Simulation summary

crystal & case & theory & remark & result \\
\hline
unsupported (011) nanosheet comprising 8 cationic layers of orthorhombic Pca21-Hf$_{0.5}$Zr$_{0.5}$O$_2$ & polar axis: c, ordering: alternate Hf/Zr planes, positive-face adsorbate: Cl⁻, negative-face adsorbate: H⁺, coverage: 1 of each per 37 Å² cell & r²SCAN+rVV10 & not checked against measurements & surface energy (mean of both faces, relative to the crystal and free HCl at 0 K) 1.3 J/m2; energy relative to the bulk monoclinic (P21/c) phase and free HCl at 0 K 420.3 meV per cation; energy of the crystal that it was cut from relative to the bulk monoclinic (P21/c) phase 38.7 meV per cation \\
CoSi$_2$ & (113) slab, unreconstructed fluorite lattice, miscut from (111), terraces capped by a whole Si-Co-Si triple layer, second most favourable edge in PBEsol with chemical potentials halfway between their limits, 5-coordinate Si as the most undercoordinated atom, bulk stoichiometry preserved & RPBE on rescaled PBEsol geometries & not checked against measurements & surface energy 1.8 J/m2 \\
unsupported (001) nanosheet comprising 6 cationic layers of m-ZrO$_2$ (P21/c) & each face losing 1 O per 27 Å² and gaining 2 F for every O lost & r²SCAN on r²SCAN+rVV10 geometries & not checked against measurements & surface energy (mean of both faces, relative to the crystal and free HF and H2O at 0 K) -0.1 J/m2; energy relative to the bulk monoclinic (P21/c) phase and free HF and H2O at 0 K -28.8 meV per cation; energy change from the bare film (per O replaced by 2 F, taking up HF and giving off H2O, negative if favorable) -2.820 eV; magnitude of the difference between its faces' vacuum levels 0.00 eV \\
suspended 5-cation-layer-thick membrane cut parallel to the (110) plane of polar orthorhombic HfO$_2$ (Pmn2_1) & planes indexed using lattice constants 3.4, 5.1, 3.8 Å, after adsorption of 4 H$_2$O on each face of the 47 Å² cell & LDA on r²SCAN+rVV10 geometries & the same calculation in r2SCAN+rVV10 missed its lab check & surface energy (mean of both faces, relative to the crystal and free H2O at 0 K) -0.8 J/m2; energy change from the bare film (per H2O taken up, negative if favorable) -1.721 eV \\